Compound  Symmetry  Case  Method  Result
Zn2Mg2S3Te  Amm2, No. 38  -2.4% uniaxial strain along [010]  r2SCAN  d_max from Zn to its first coordination shell 2.574 Å; mean transverse strain ε_trans 0.742 %
CdZn3SSe2Te  P1, No. 1  +1.6% uniaxial strain along [001]  r2SCAN  d_max from Zn to its first coordination shell 2.620 Å; mean transverse strain ε_trans -0.474 %
ZnMgSSe  Pmm2, No. 25  +2% biaxial strain in the (001) plane  r2SCAN  d_max from Zn to its first coordination shell 2.466 Å; lattice strain Δd/d0 of the (001) planes -2.663 %
ZnPt2Rh  Cmmm, No. 65  -3% biaxial strain in the (001) plane  r2SCAN  d_max from Zn to its first coordination shell 2.831 Å; lattice strain Δd/d0 of the (001) planes 3.257 %
GaInZn2Ag4  Cmmm, No. 65  +1.5% uniaxial strain along [001]  r2SCAN  d_max from Zn to its first coordination shell 3.003 Å; mean transverse strain ε_trans -0.566 %
Cd3Zn2SSe4  Imm2, No. 44  +0.75% biaxial strain in the (001) plane  HSE06  d_max from Zn to its first coordination shell 2.509 Å; lattice strain Δd/d0 of the (001) planes -0.986 %
MgZnO2  Pmmn  -  r2SCAN  d_max from Zn to its first coordination shell 2.153 Å
BeZnSeTe  Pmm2  -  r2SCAN  d_max from Zn to its first coordination shell 2.594 Å
Sn2Zn2Cu4Se7S  P1, No. 1  -  r2SCAN  d_max from Zn to its first coordination shell 2.490 Å
Zn4MgSe3Te2  Cm, No. 8  +2% biaxial strain in the (001) plane  r2SCAN  d_max from Zn to its first coordination shell 2.682 Å; lattice strain Δd/d0 of the (001) planes -1.961 %
ZnHg3SeTe3  Pmm2, No. 25  +1.6% biaxial strain in the (001) plane  r2SCAN  d_max from Zn to its first coordination shell 2.691 Å; lattice strain Δd/d0 of the (001) planes -2.232 %
Zn2Ge2P2SbAs  P1, No. 1  -  HSE06  d_max from Zn to its first coordination shell 2.618 Å
AlZnNi3Ca  P2/m, No. 10  -1% uniaxial strain along [100]  r2SCAN  d_max from Zn to its first coordination shell 2.597 Å; mean transverse strain ε_trans 0.290 %
Zn3BeSe4  Pm, No. 6  +1.6% biaxial strain in the (010) plane  r2SCAN  d_max from Zn to its first coordination shell 2.511 Å; lattice strain Δd/d0 of the (010) planes -1.101 %
Zn3Mg2Se4Te  Imm2, No. 44  -  r2SCAN  d_max from Zn to its first coordination shell 2.611 Å
ZnMg2O3  Immm, No. 71  at 4 GPa  r2SCAN  d_max from Zn to its first coordination shell 2.127 Å; relative volume change -2.118 %
Zn2CdS3  Cc, No. 9  at 4 GPa  r2SCAN  d_max from Zn to its first coordination shell 2.315 Å; relative volume change -4.872 %
Ag3ZnPt4La2  C222, No. 21  +1% biaxial strain in the (100) plane  r2SCAN  d_max from Zn to its first coordination shell 2.848 Å; lattice strain Δd/d0 of the (100) planes -1.033 %
Sn3ZnO4  Amm2  -3% biaxial strain in the (001) plane  HSE06+D3  d_max from Zn to its first coordination shell 2.009 Å; lattice strain Δd/d0 of the (001) planes 1.059 %
Cu4ZnAl  C2/m  -1.5% biaxial strain in the (100) plane  PBEsol  d_max from Zn to its first coordination shell 2.662 Å; lattice strain Δd/d0 of the (100) planes 1.700 %
Mg3ZnO4  Imm2  at 4 GPa  r2SCAN  d_max from Zn to its first coordination shell 2.141 Å; relative volume change -2.565 %
In3Zn3Pt2PdZr3  Imm2, No. 44  at 20 GPa  r2SCAN  d_max from Zn to its first coordination shell 3.221 Å; relative volume change -10.72 %
ZnCu2SiS2Se2  Fmm2, No. 42  -1% biaxial strain in the (001) plane  HSE06  d_max from Zn to its first coordination shell 2.453 Å; lattice strain Δd/d0 of the (001) planes 1.152 %
VTaZnO6  P1, No. 1  +3% biaxial strain in the (001) plane  PBEsol  d_max from Zn to its first coordination shell 1.983 Å; lattice strain Δd/d0 of the (001) planes -1.064 %
Zn3HgS2Se2  Pm, No. 6  +3% uniaxial strain along [100]  HSE06  d_max from Zn to its first coordination shell 2.548 Å; mean transverse strain ε_trans -0.733 %
orthorhombic zinc germanium nitride  -  -1% uniaxial strain along [100]  r2SCAN  d_max from Zn to its first coordination shell 2.042 Å; mean transverse strain ε_trans 0.253 %
MgCdZn4Se2Te4  C222  -  r2SCAN  d_max from Zn to its first coordination shell 2.635 Å